Calculated properties

GFN1-xTB (tight binding) run on ordered CuI0.5Cl0.5 in P-4m2, tetragonal (remark: doubtful: the cell and its end members may not have kept one structure) finished: mixing energy relative to CuI and CuCl in the F-43m structure = 18.03 meV/atom